Calculated properties

The Ni-C pair (Ni on Mo's site and interstitial C) in Mo (space group Im-3m) (108-site supercell) was studied in DFT-r2SCAN (remark: not checked against measurements; the interaction reaches far, so further shells and periodic images may matter; only an order of magnitude, with no vibrational entropy), where its log10 of the equilibrium association constant K = [XY]/([X][Y]) in dilute solution at 100 °C (pair and free-solute concentrations per host atom) equals 16.0 and its log10 of the equilibrium association constant K = [XY]/([X][Y]) in dilute solution at 400 °C (pair and free-solute concentrations per host atom) equals 9.0.